Within HSE, substitutional F at the O site in a-InGaZnO with In:Ga:Zn = 1:2:1 (at an O site originally bonded to Ga at 1.95 Å, Ga at 1.98 Å, Zn at 2.03 Å, In at 2.16 Å) (remark: a learned potential made the glass; not checked against measurements; one site in one model; one of its charges may have a lower form; the ion has left its site, so it's more like an interstitial near a neutral vacancy) is found to have an Ec − ε(1−/1+) of -0.82 eV.

Within r2SCAN+rVV10, an interstitial palladium atom (Pd_i) in cubic CdMg3Te4 in #215 (an ordered alloy) is found to have a Bader charge of the Pd atom in charge state +1 of -0.37 e and a Bader charge of the Pd atom in charge state 0 of -0.59 e.

Within HSE06 on r2SCAN geometries, an O atom (bonded to 2 In and 2 Zn; 2.90 Å from the defect) at interstitial H (charge +1; as a hydroxyl; nearest metals Zn at 2.2 Å, In at 2.5 Å, Zn at 2.5 Å, In at 2.5 Å and In at 2.6 Å) in amorphous indium gallium zinc oxide with an atomic ratio of In:Ga:Zn = 5:1:6 (remark: such values missed their lab check; a learned potential made the glass) is found to have a ¹⁷O quadrupolar coupling constant C_Q of 2.30 MHz.

Within r2SCAN ΔSCF, an In atom (with a share of the trapped electrons; neighbours O at 2.03, 2.18 and 2.26 Å; nearest metal In at 2.77 Å; 2.91 Å from the defect) at interstitial H (charge -1; as a hydroxyl; nearest metals In at 2.7 Å, In at 2.8 Å, In at 2.9 Å, In at 3.2 Å and In at 3.7 Å) in In2O3 (amorphous) (remark: not checked against measurements; a learned potential made the glass; metals trap two of the electrons, and in HSE06 such forms are almost never as stable as charge +1; without the cell's charged background, about 0.2 eV higher per unit of positive charge) is found to have an In 3d XPS binding energy shift vs. the mean over In atoms in the defect-free film of 0.19 eV.

the formation of [RuO3(C2H5NO2)(H2O)] and H2O from [RuO(OH)4] and C2H5NO2 in aqueous solution (ligand, in any protonation state: glycinate) was studied in LC-ωPBE-D3(BJ)/SMD//B3LYP-D4 with no outer waters (remark: not checked against measurements, and ωB97M-V/SMD's mean absolute error on binding constants is 9.3 log units), where its decimal logarithm of the equilibrium constant K at 25 °C equals 1.2.

CH3O adsorbed on Rh(111) precovered with 1.9 acac per nm² (1.57 nm² cell, acac: acetylacetonate) was studied in rev-vdW-DF2, where its shortest O–Rh bond length between adsorbate and surface equals 2.15 Å, its intra-adsorbate C–H bond length equals 1.10 Å and its intra-adsorbate C–O bond length equals 1.43 Å.

Within transition-state theory on r2SCAN+rVV10, In/Pt(100), single adatom at a close-packed step (remark: this method missed its lab check on barriers; the program warned about an electronic state) is found to have an adatom jump rate per path on the terrace at 25 °C of 140 s⁻¹, an adatom jump rate per path on the terrace at 100 °C of 17000 s⁻¹, an adatom jump rate per path on the terrace at 250 °C of 4.3e+06 s⁻¹ and an adatom jump rate per path on the terrace at 400 °C of 9.2e+07 s⁻¹.

the third activated complex formed as HF breaks the Si–N bond of Si(NHSiH3)2(NH2)-NHSiH3 (a cluster mimicking silicon nitride) in aqueous solution (3 further explicit waters, etchant at 1 mol/L, associative path; at this point: H transfer) was studied in B3LYP-D4/C-PCM, where its Si–N distance to the leaving group equals 1.731 Å and its magnitude of the imaginary frequency ν‡ equals 1012 cm-1.

the reaction Ru(CH2CHCHCH2)(PhEt)* → Ru(CH2CHCHCH)(PhEt)* + H* on Ru(10-15) precovered with 5.9 O per nm² (1.69 nm² cell, PhEt: ethylbenzene) was studied in r2SCAN+rVV10//rev-vdW-DF2 (remark: the same calculation in rev-vdW-DF2 missed its lab check on clean surfaces' barriers; the layer rearranges into a higher form than its reference, and a lower one may exist; the search may have missed a lower arrangement of the layer), where its reaction barrier measured from the adsorbed reactant equals 0.43 eV and its ETS relative to the gas-phase reactant equals -2.88 eV.

Within r2SCAN with half a core hole, an O atom (neighbours Zn at 1.97 Å (which has 4 O), Ga at 2.02 Å (5 O), Zn at 2.10 Å (5 O), In at 2.16 Å (6 O)) in amorphous indium gallium zinc oxide with an atomic ratio of In:Ga:Zn = 1:3:6 (defect-free, quenched sample 5, 1 eV broadening, energy scale calibrated to ZnO's measured peak) (remark: such values missed their lab check; a learned potential made the glass) is found to have a rising-edge energy at 0.25 Mb in the O K-edge absorption spectrum of 531.54 eV, an O K-edge XAS intensity-weighted average energy (IWAE, 528–548 eV) of 538.94 eV, an O K-edge NEXAFS peak position (1st of 2) of 534.5 eV and an energy of the 2nd of 2 peaks in the O K-edge XANES of 539.9 eV.

A C atom (in C5HF6O2; bonded to 3 F and C; one of 2 alike) of reacted hexafluoroacetylacetone (enol) (split into C5HF6O2 (on Y) and H (on O)) on OH-terminated bixbyite Y2O3(111) with a bridging OH density of 3.1 nm⁻² (coverage 0.52 per nm²) was studied in HSE06 ΔSCF on r2SCAN+rVV10 geometries (remark: not checked against measurements; other products may be lower; less sure, as electrons probably drifted into a level that the hole pulls down), where its C 1s BE shift relative to the free Hhfac molecule (C bonded to 3 F and C), 2-atom average equals -2.00 eV.

P on S's site in zinc-blende ZnS in F-43m (net spin 0 μB at charge +3 and 1 μB at charge +2) was studied in DD-r2SCAN (remark: it has rearranged away from the named sites; one charge is never the lowest (negative U); one vibration describes it poorly; from an extrapolated curve; such values missed their lab check), where its Huang–Rhys factor S for relaxation in charge state +3 from the geometry of charge state +2 equals 36.

Cobalt diffusion via vacancies in hexagonal HfB2 in #191 (on Hf's site, paired with a vacancy of Hf) was studied in HSE06 on r2SCAN geometries (remark: not checked against measurements; an upper bound; a hybrid on so coarse a k-mesh is unreliable in a metal; activation energies built on it missed their lab check), where its in-plane migration barrier, (001) plane equals 5.00 eV.

Within optB88-vdW//rev-vdW-DF2, Mo(CO)6 on the (321) surface of molybdenum precovered with 10.8 oxygen atoms per nm² (1.67 nm² cell) (remark: the same calculation in rev-vdW-DF2 missed its lab check on clean surfaces; an adsorbed state may be short-lived; it binds differently on the clean surface) is found to have a ΔΔE_ads vs. clean surface (positive = weaker binding) of 4.27 eV.

The phosphorus–vacancy complex (PTe–VTe) in CdTe (charge +1, Cs symmetry) was studied in HSE06 at r2SCAN's lattice, where its average distance between the defect P and its 4 neighbouring Cd atoms in a supercell of 64 lattice sites sampled at a single k-point equals 2.504 Å.

O vacancy near the amorphous HfO2/amorphous SiO2 interface (model 2) (0.3 Å into the amorphous HfO2 from interface 1, total charge 0, reaction: the O vacancy + H2 → 2 H on its cations) was studied in r2SCAN+rVV10 (remark: one path at one site in one model; the H2 is bound to the site; may include a change elsewhere in the stack; the start was held apart, and is no minimum; a doubtful saddle; no saddle lies above both ends; not checked against measurements), where its forward activation energy equals 0.00 eV.

Within r2SCAN+rVV10, a slab model of the monoclinic HfO2 (111) surface (P21/c, free-standing, 6 cation layers) (bare, doped with 1 La for Hf and 1 interstitial H per 49 Å² cell, dopants in the second cation layer) (remark: not checked against measurements) is found to have a solution energy E_sol referenced to h-La2O3, H2O and m-HfO2 of -0.110 eV per La and a Δ(E_vac,near − E_vac,far) on doping (faces near to and far from the dopants) of -0.29 eV.

Within LAK on r2SCAN geometries, an O atom (bonded to 3 In and 1 Zn; 3.05 Å from the defect) at interstitial H (charge -1; as a hydroxyl; nearest metals In at 2.4 Å, In at 2.5 Å, In at 2.6 Å, Zn at 2.6 Å and In at 2.9 Å) in amorphous indium zinc oxide with an atomic In:Zn ratio of 2:1 (remark: such values missed their lab check; a learned potential made the glass; the structure isn't a minimum in HSE06; it may ionize in a larger cell; metals trap two of the electrons, and in HSE06 such forms are almost never as stable as charge +1; includes a lasting rearrangement of the glass) is found to have a ¹⁷O quadrupolar coupling constant C_Q of 2.39 MHz.

A magnesium-for-silicon substitution (MgSi) in 3C-SiC in #216 (3C polytype, charge -1, spin 1/2, about C3v symmetry, nucleus: C with 4 Si at 1.88 to 1.89 Å, 2.89 Å from the atom with the most spin, mean of 3 alike) was studied in HSE, where its smallest-magnitude principal component of the carbon-13 HFC tensor equals 8.07 MHz, its intermediate-magnitude principal value of the ¹³C hyperfine tensor equals 8.32 MHz, its principal ¹³C hyperfine coupling constant of largest magnitude equals 25.3 MHz and its part of the ¹³C hyperfine constant a_iso due to core-electron spin polarization equals -6.07 MHz.

an excess K atom in non-crystalline Ru72B28 (relaxed from the largest voids, mean over sites) was studied in PBEsol on r2SCAN geometries (remark: not checked against measurements; a learned potential made the glass), where its solution energy referenced to bulk K equals 4.77 eV.

Within PW6B95-D3(BJ)//ωB97X-D3(BJ), the protonolysis reaction Ta(NH2)Br4(g) + NH3(g) → Ta(NH2)2Br3(g) + HBr(g) (remark: the same calculation in ωB97M-V missed its lab check on activation energies) is found to have a TS enthalpy at 298 K relative to separated reactants (singlet pathway, step 2 of 2) of 34.4 kJ/mol.

Within r2SCAN on HSE06 geometries, the magnesium–tin complex (MgZn–SnZn) in ZnO (charge +1, spin 1/2, about Cs symmetry, nucleus: O with 1 Sn at 2.03 Å and 3 Zn at 2.04 Å, 2.03 Å from the atom with the most spin) (remark: probably depends on the cell's size) is found to have a ¹⁷O CQ of -2.80 MHz and a net spin within the atom's Voronoi cell of 0.067 electrons.

Within r2SCAN-D4/SMD//B3LYP-D4, the aqueous cleavage of the Si-O bond of Si(CH3)3-OH (a cluster model of a low-k organosilicate) by acid hydrolysis with H3O⁺ (3 further explicit waters, etchant at 1 mol/L, direct path with no adduct) (remark: this method missed its lab check; the change with temperature is unreliable; a lower path may exist; probably too high, as the hydronium must stay beside the bond) is found to have a per-bond log10 TST rate (rate in s⁻¹) for 1 M etchant at T = 80 °C of 0.8 and a per-bond log10 TST rate (rate in s⁻¹) for 1 M etchant at T = 160 °C of 1.7.

Within DD-PBE0 on HSE06 geometries, the lithium–zinc complex (LiZn–ZnGa) in monoclinic ZnGaInO4 in #10 (Ga and Zn ordered in rows, charge +1, spin 3/2, about C1 symmetry, nucleus: In with 6 O at 2.15 to 2.24 Å, 4.45 Å from the atom with the most spin) (remark: the isotropic part lacks core polarization) is found to have an isotropic part of the ¹¹⁵In hyperfine interaction of -16.3 MHz and a ¹¹⁵In dipolar hyperfine coupling T (A∥ = A_iso + 2T) of 0.27 MHz.